Computed values

Mo4Rh8CoNi3 (Cm) / HSE06 / density of states within about 0.4 eV of the Fermi level 0.477 states/eV per atom / spin polarisation near the Fermi level 2.81 % / largest spin moment on one atom 2.217 μB
Fe7Co (P-6m2, hexagonal) / HSE06 (remark: doubtful: the cells may be in different spin or electronic states, so their differences needn't come from the stated change) / density of states within about 0.4 eV of the Fermi level 0.803 states/eV per atom